{"formula": "GaAl7N8", "sg": "Cm", "case": "Pt on Ga's site, an ordered alloy", "xc": "DFT-HSE06", "nearest-neighbor Pt-N distance (charge state -1) [Å]": 2.08, "distance of the Pt atom from the lattice site, charge -1 [Å]": 0.20, "nearest-neighbor Pt-N distance (charge state -2) [Å]": 2.05, "distance of the Pt atom from the lattice site, charge -2 [Å]": 0.44, "nearest-neighbor Pt-N distance (charge state -3) [Å]": 2.09, "distance of the Pt atom from the lattice site, charge -3 [Å]": 0.56}
{"formula": "c-BN", "case": "Pt_B", "xc": "DFT-r2SCAN", "nearest-neighbor Pt-N distance (charge state +3) [Å]": 1.85, "distance of the Pt atom from the lattice site, charge +3 [Å]": 0.05, "nearest-neighbor Pt-N distance (charge state +2) [Å]": 1.85, "distance of the Pt atom from the lattice site, charge +2 [Å]": 0.05, "nearest-neighbor Pt-N distance (charge state 0) [Å]": 1.89, "distance of the Pt atom from the lattice site, charge 0 [Å]": 0.01}
{"formula": "Al7ScN8", "sg": "Cm, #8", "case": "Pt_Al, atomically ordered alloy, substitution at the 2a Wyckoff site, 4 neighbouring N atoms, average site–N distance 1.91 Å", "xc": "DFT-r2SCAN", "nearest-neighbor Pt-N distance (charge state -2) [Å]": 2.08, "distance of the Pt atom from the lattice site, charge -2 [Å]": 0.54, "nearest-neighbor Pt-N distance (charge state -3) [Å]": 2.13, "distance of the Pt atom from the lattice site, charge -3 [Å]": 0.60}